DFT results

Q: What does rev-vdW-DF2 give for SiCl4/Mo3Si(110) (Si-terminated, Si precoverage 5.9 nm⁻²) (simulation cell of 1.35 nm² in the surface plane) (remark: this method missed its lab check on clean surfaces)?
A: The ΔE_ads (negative for stable adsorption) is -0.41 eV and the ΔE_ads relative to the clean surface (positive = weaker adsorption) is 0.02 eV.

Q: What does HSE06-D3//r²SCAN+rVV10 give for SiMe3(NHSiMe3) adsorbed on hydroxylated hexagonal La2O3(0001), with 10.0 OH per nm² (intact molecule, surface coverage 0.83 nm^-2) (remark: not checked against measurements; one of several forms of this termination; the surface is metastable, as it has a lower form; a bond of the surface opens)?
A: The binding energy to the surface (negative if bound) is -1.36 eV.

Task: estimate the r²SCAN+rVV10//rev-vdW-DF2 result for SiCl4 on Cp-covered NiSi(111) (mixed Ni/Si termination, initially 1.9 Cp ligands per nm²) (simulation cell of 1.54 nm² in the surface plane) (remark: the same calculation in rev-vdW-DF2 missed its lab check on clean surfaces).
Answer: ΔE_ads (negative for stable adsorption) -0.50 eV

Q: What does HSE06-D3//r²SCAN+rVV10 give for SiH3(NiPr2) adsorbed on GaN(0001) with NH2 on 3/4 of the top Ga atoms and NH3 on the remaining 1/4 (intact molecule, surface coverage 0.95 nm^-2) (remark: not checked against measurements; the slab has an unscreened polarization field)?
A: The binding energy to the surface (negative if bound) is -0.56 eV.

Task: estimate the r²SCAN+rVV10//rev-vdW-DF2 result for N2H4 adsorbed on (321)-oriented molybdenum after prior adsorption of 2.4 C₅H₅ groups per nm² (simulation cell of 1.67 nm² in the surface plane) (remark: the same calculation in rev-vdW-DF2 missed its lab check on clean surfaces; the layer has a lower arrangement that the search missed).
Answer: ΔE_ads (negative for stable adsorption) -1.65 eV

Q: What does optB88-vdW//rev-vdW-DF2 give for Zn-precovered Ru(0001) (15.7 Zn per nm²) with adsorbed RuCl2(CO)3 (simulation cell of 1.59 nm² in the surface plane) (remark: the same calculation in rev-vdW-DF2 missed its lab check on clean surfaces; it may split as it lands)?
A: The ΔE_ads (negative for stable adsorption) is -2.33 eV.

Task: estimate the RPBE//rev-vdW-DF2 result for the Al(CH3CH(CH2)CH3)2(CH2CHCH2) adsorbate on the Al-terminated Ni2Al3(10-11) surface (remark: the same calculation in rev-vdW-DF2 missed its lab check; some starts fell apart, so it may be short-lived).
Answer: ΔE_ads (negative for stable adsorption) -0.79 eV and E_form (ref. Al(s), CH4(g), H2(g)) 9.34 eV

Q: What does RPBE-D3//r²SCAN+rVV10 give for HBr adsorbate on a GaAs(100)-(2×2) slab ending in As dimers that each hold one H atom (intact molecule, surface coverage 0.78 nm^-2) (remark: not checked against measurements)?
A: The binding energy to the surface (negative if bound) is -0.36 eV.

Q: What does RPBE//rev-vdW-DF2 give for Rh(C2H4)2(acac) adsorbed on Rh(111) precovered with 5.1 C2H5 per nm² (1.57 nm² cell, acac: acetylacetonate) (remark: the same calculation in rev-vdW-DF2 missed its lab check on clean surfaces)?
A: The ΔE_ads (negative for stable adsorption) is 0.39 eV.

Q: What does optB88-vdW//rev-vdW-DF2 give for Co(iPr-dad)2 adsorbed on Co/Si-terminated CoSi(100) precovered with 5.1 Cl per nm² (1.56 nm² cell, iPr-dad: 1,4-diisopropyl-1,4-diazabutadiene) (remark: the same calculation in rev-vdW-DF2 missed its lab check on clean surfaces)?
A: The ΔE_ads (negative for stable adsorption) is -2.28 eV.

Q: What does rev-vdW-DF2//r²SCAN+rVV10 give for CH4 on the fully Si–OH terminated Si(111) surface (intact molecule, surface coverage 0.87 nm^-2) (remark: not checked against measurements; an idealized termination)?
A: The binding energy to the surface (negative if bound) is -0.12 eV.

Task: estimate the RPBE-D3//r²SCAN+rVV10 result for EtSH adsorbed on α-cristobalite SiO2(101) with 4.9 Si-H per nm² (intact molecule, surface coverage 0.61 nm^-2) (remark: not checked against measurements).
Answer: binding energy to the surface (negative if bound) -0.33 eV

Q: What does RPBE//rev-vdW-DF2 give for AlH3(N(CH3)3) adsorbed on Al-terminated θ-CuAl2(001) precovered with 3.3 (Cp) per nm² (simulation cell of 1.83 nm² in the surface plane) (remark: the same calculation in rev-vdW-DF2 missed its lab check on clean surfaces; the surface itself rearranges; an adsorbed state may be short-lived; the search may have missed a lower arrangement of the layer)?
A: The ΔE_ads (negative for stable adsorption) is 0.25 eV.

Q: What does optB88-vdW//rev-vdW-DF2 give for CH3OH* on CH2CHCH2-precovered Ir(111), 2.9 CH2CHCH2 nm⁻² (simulation cell of 1.03 nm² in the surface plane) (remark: the same calculation in rev-vdW-DF2 missed its lab check on clean surfaces)?
A: The ΔE_ads (negative for stable adsorption) is -0.57 eV.

Task: estimate the r²SCAN+rVV10 result for hexafluoroacetylacetone (enol) adsorbed on bare Cu(100) (coverage 0.99 per nm², intact) (remark: this method missed its lab check).
Answer: binding energy to the surface (negative if bound) -1.60 eV

Task: estimate the ωB97M-V//r²SCAN+rVV10 result for SiMe3(NMe2) adsorbed on AlN(10-10), with one OH on each top Al and one H on each top N (coverage 1.08 per nm², intact) (remark: not checked against measurements; the surface is metastable, as it has a lower form).
Answer: binding energy to the surface (negative if bound) -0.76 eV

Task: estimate the RPBE//rev-vdW-DF2 result for ScCp2Cl adsorbed on Al/Sc-terminated Al3Sc(111) precovered with 3.4 CH3CH(CH2)CH3 per nm² (simulation cell of 2.03 nm² in the surface plane) (remark: the same calculation in rev-vdW-DF2 missed its lab check on clean surfaces).
Answer: ΔE_ads (negative for stable adsorption) 1.35 eV

Task: estimate the RPBE//rev-vdW-DF2 result for adsorbed SiH2Cl2 on Si-terminated TaSi2(10-12) carrying 7.9 pre-adsorbed Br per nm² (simulation cell of 1.53 nm² in the surface plane) (remark: the same calculation in rev-vdW-DF2 missed its lab check on clean surfaces; the surface itself rearranges; an adsorbed state may be short-lived; it may split as it lands; the layer has a lower arrangement that the search missed; may include a further rebuilding of the surface).
Answer: ΔE_ads (negative for stable adsorption) 0.15 eV

Q: What does rev-vdW-DF2//r²SCAN+rVV10 give for trisilylamine adsorbed on aminated monoclinic HfO2(001), with 3.8 bridging NH2 and 3.8 bridging OH per nm² (coverage 0.95 per nm², intact) (remark: not checked against measurements; the surface is metastable, as it has a lower form)?
A: The binding energy to the surface (negative if bound) is -0.44 eV.

Q: What does RPBE//rev-vdW-DF2 give for Ni(Me-amd)2 adsorbed on Al/Ni-terminated NiAl(110) precovered with 12.2 Al per nm² (1.64 nm² cell, Me-amd: N,N'-dimethylacetamidinate) (remark: the same calculation in rev-vdW-DF2 missed its lab check on clean surfaces; the surface itself rearranges; an adsorbed state may be short-lived)?
A: The ΔE_ads (negative for stable adsorption) is -2.75 eV and the ΔE_ads relative to the clean surface (positive = weaker adsorption) is -1.77 eV.

Q: What does optB88-vdW//rev-vdW-DF2 give for Si3H8 adsorbed on Si-terminated PtSi(011) (axes b < a < c) precovered with 4.4 PF3 per nm² (simulation cell of 1.58 nm² in the surface plane) (remark: the same calculation in rev-vdW-DF2 missed its lab check on clean surfaces; the layer has a lower arrangement that the search missed; the search may have missed a lower arrangement of the layer)?
A: The ΔE_ads (negative for stable adsorption) is -0.73 eV and the ΔE_ads relative to the clean surface (positive = weaker adsorption) is -0.14 eV.

Task: estimate the rev-vdW-DF2 result for TaF4 on the C2H5-modified Al3Ta(110) slab (aluminum termination, initial C2H5 surface density 2.9 per nm²) (simulation cell of 1.4 nm² in the surface plane) (remark: this method missed its lab check on clean surfaces).
Answer: ΔE_ads (negative for stable adsorption) -3.13 eV and ΔE_ads relative to the clean surface (positive = weaker adsorption) -0.04 eV

Task: estimate the HSE06-D3//r²SCAN+rVV10 result for EtSH adsorbed on hydroxylated MgO(111), with 13.1 bridging OH per nm² (coverage 1.09 per nm², intact) (remark: not checked against measurements).
Answer: binding energy to the surface (negative if bound) -0.55 eV

Q: What does ωB97M-V//r²SCAN+rVV10 give for β-phase Si3N4(10-10) with 4.5 NH2 and 4.5 NH per square nanometre and HBr adsorbed on it (intact molecule, surface coverage 0.76 nm^-2) (remark: not checked against measurements; at best metastable, as a reacted form is lower in r2SCAN+rVV10)?
A: The binding energy to the surface (negative if bound) is -0.28 eV.